First-principles data

Calculations on CdLaAu2Zn2 [P-3m1] with HISS yield a calculated VBM–CBM gap of 0.00 eV.